Calculated properties

Fe3Cu4Ga in P4/mmm by DFT-r2SCAN (remark: without LO-TO splitting) → highest optical phonon frequency at Γ 267 cm-1
CaLi2As2 in P-3m1 by DFT-PBEsol → volume per atom 20.4 Å³ per atom
Sr2Zn2BiSbF2 in P4mm, no. 99 by DFT-r2SCAN → volume per atom 22.3 Å³ per atom
Al2SSe2 in Imm2, no. 44 by DFT-r2SCAN → lowest optical phonon frequency at Γ (imaginary shown as negative) 95.35 cm-1, average lattice thermal conductivity at 300 K 12.99 W m⁻¹ K⁻¹, mean κ_lat of the monoisotopic crystal at T = 300 K 13.58 W m⁻¹ K⁻¹
L12 CrNi3 by DFT-HSE06 (remark: doubtful) → ΔH_f 0.07 eV per atom
ZrTi2Ni3Si3 in P3m1, on the lattice of ZrTi2Pt3Si3 by DFT-HSE06 → ⟨d_NN⟩ 2.507 Å, ⟨d⟩ from the Ni site to its 8 NNs 2.569 Å
Sn7Ge in Cm by DFT-r2SCAN (remark: without LO-TO splitting) → highest optical phonon frequency at Γ 211 cm-1
Zn6SeSTe4 in I222, no. 23, (010) plane strained biaxially by -2.4% by DFT-r2SCAN (remark: without LO-TO splitting) → highest optical phonon frequency at Γ 276 cm-1
CuAlSeS in Cc by DFT-HSE06 → average bond length from Se to its 4 closest atoms 2.426 Å, average bond length from S to its 4 closest atoms 2.299 Å
BaRuAs in P4/nmm, no. 129 by PET-OMat-S (machine-learned potential) (remark: without LO-TO splitting) → highest optical phonon frequency at Γ 255 cm-1
SrCa2O3 in P-3m1, no. 164, under an applied pressure of 2 GPa by DFT-r2SCAN → ΔV/V_0 -1.766 %
NaCl-type hafnium carbide by GW (G0W0 from PBE) → mean density of states in a window of roughly ±0.2 eV centred on E_F 0.125 states/eV per atom